DFT results

## gas-phase ion-pair formation e⁻ + IrCp(CO)(PF3) → IrCp(PF3)⁻ + CO⁺ + e⁻
PBE0-D3(BJ)//ωB97X-D3(BJ) results
remark: not checked against measurements
thermochemical threshold energy at 0 K: 15.45 eV

## gas-phase dissociative electron attachment e⁻ + SiCpMe2 → SiMe2⁻ + Cp
PBE0-D3(BJ)//ωB97X-D3(BJ) results
remark: not checked against measurements
thermochemical threshold energy at 0 K: 1.61 eV

## gas-phase ion-pair formation e⁻ + GaMe2(NH2) → GaMe(NH2)⁺ + CH3⁻ + e⁻
ωB97M-V//ωB97X-D3(BJ) results
remark: not checked against measurements
thermochemical threshold energy at 0 K: 9.47 eV

## gas-phase ion-pair formation e⁻ + PtMe(cod) → Pt(cod)⁺ + CH3⁻ + e⁻, cod: 1,5-cyclooctadiene
B2GP-PLYP-D3(BJ)//ωB97X-D3(BJ) results
remark: not checked against measurements
thermochemical threshold energy at 0 K: 8.69 eV

## dissociative electron ionisation of an isolated ZnCl(OSiH₃) molecule into Zn(OSiH₃)⁺, atomic chlorine and 2 outgoing electrons
ωB97M-V//ωB97X-D3(BJ) results
remark: not checked against measurements
thermochemical threshold energy at 0 K: 13.21 eV

## dissociative electron attachment to gas-phase S(O)H₂ yielding S(O)H⁻ + H
r²SCAN-D4//ωB97X-D3(BJ) results
remark: not checked against measurements
thermochemical threshold energy at 0 K: 1.21 eV

## the gas-phase dissociative ionization e⁻ + ZnHBr → ZnH⁺ + Br + 2 e⁻
CCSD(T)//ωB97X-D3(BJ) results
remark: not checked against measurements
thermochemical threshold energy at 0 K: 11.95 eV

## Ru(O₂CH)(g) + e⁻ → Ru(g) + O₂CH⁻(g)
r²SCAN-D4//ωB97X-D3(BJ) results
remark: not checked against measurements; an atom's spin-orbit lowering may be too small
thermochemical threshold energy at 0 K: 0.28 eV

## InF₂ + Br⁻ channel of DEA to gaseous InF₂Br
r²SCAN-D4//ωB97X-D3(BJ) results
remark: not checked against measurements
thermochemical threshold energy at 0 K: -0.24 eV

## gas-phase ion-pair dissociation e⁻ + CF₃OCF=CF₂ → CF₂OCFCF₂⁺ + F⁻ + e⁻, parent molecule: perfluoro(methyl vinyl ether)
ωB97M-V//ωB97X-D3(BJ) results
remark: not checked against measurements
thermochemical threshold energy at 0 K: 10.07 eV

## gas-phase dissociative electron attachment e⁻ + SiCpMe3 → SiCpMe2 + CH3⁻
B2GP-PLYP-D3(BJ)//ωB97X-D3(BJ) results
remark: not checked against measurements
thermochemical threshold energy at 0 K: 3.89 eV

## gas-phase dissociative ionization e⁻ + Et2O → CH3CHOCH2CH3 + H⁺ + 2 e⁻, parent molecule: diethyl ether
PBE0-D3(BJ)//ωB97X-D3(BJ) results
thermochemical threshold energy at 0 K: 17.46 eV

## the gas-phase dissociative ionization e⁻ + Ni(OH)(Me-amd) → Ni(OH) + Me-amd⁺ (rearranged) + 2 e⁻, Me-amd: N,N'-dimethylacetamidinato
r²SCAN-D4//ωB97X-D3(BJ) results
remark: not checked against measurements
thermochemical threshold energy at 0 K: 12.03 eV

## dissociative electron capture by CH₃OO in the gas phase giving O₂ + CH₃⁻, parent molecule: methylperoxyl radical
r²SCAN-D4//ωB97X-D3(BJ) results
remark: not checked against measurements
thermochemical threshold energy at 0 K: 1.19 eV

## the gas-phase dissociative ionization e⁻ + Pd(OAc)2 → Pd(OAc)⁺ + OAc + 2 e⁻
B2GP-PLYP-D3(BJ)//ωB97X-D3(BJ) results
remark: not checked against measurements
thermochemical threshold energy at 0 K: 11.95 eV

## the gas-phase ion-pair formation e⁻ + GaClBr2 → GaBr2⁺ + Cl⁻ + e⁻
r²SCAN-D4//ωB97X-D3(BJ) results
remark: not checked against measurements
thermochemical threshold energy at 0 K: 8.37 eV

## CI₂ + Br⁻ channel of DEA to gaseous CBrI₂
ωB97M-V//ωB97X-D3(BJ) results
remark: not checked against measurements
thermochemical threshold energy at 0 K: -0.78 eV

## electron-attachment-induced CO loss from gas-phase Co(CO)(NO) giving Co(NO)⁻
B2GP-PLYP-D3(BJ)//ωB97X-D3(BJ) results
remark: not checked against measurements
thermochemical threshold energy at 0 K: 0.94 eV

## dissociative electron ionisation of an isolated AlClBr₂ molecule into AlBr₂⁺, atomic chlorine and 2 outgoing electrons
ωB97M-V//ωB97X-D3(BJ) results
remark: not checked against measurements
thermochemical threshold energy at 0 K: 12.43 eV

## gas-phase dissociative electron attachment e⁻ + Al(acac)2 → Al(acac)⁻ + acac, acac: acetylacetonato
r²SCAN-D4//ωB97X-D3(BJ) results
remark: not checked against measurements
thermochemical threshold energy at 0 K: 4.30 eV

## the gas-phase ion-pair formation e⁻ + IrO2Cl → IrOCl⁺ + O⁻ + e⁻
B2GP-PLYP-D3(BJ)//ωB97X-D3(BJ) results
remark: not checked against measurements; spin-contaminated
thermochemical threshold energy at 0 K: 13.88 eV

## gas-phase dissociative ionization e⁻ + SiH2(OMe) → SiH(OMe)⁺ + H + 2 e⁻
B2GP-PLYP-D3(BJ)//ωB97X-D3(BJ) results
remark: not checked against measurements
thermochemical threshold energy at 0 K: 10.59 eV

## dissociative (e,2e) reaction of gas-phase BOF₂ leading to neutral BF₂ and the O⁺ ion
B2GP-PLYP-D3(BJ)//ωB97X-D3(BJ) results
remark: not checked against measurements
thermochemical threshold energy at 0 K: 19.26 eV

## gas-phase dissociative ionization e⁻ + Pd(allyl)2 → Pd(allyl) + allyl⁺ + 2 e⁻
ωB97M-V//ωB97X-D3(BJ) results
remark: not checked against measurements
thermochemical threshold energy at 0 K: 10.88 eV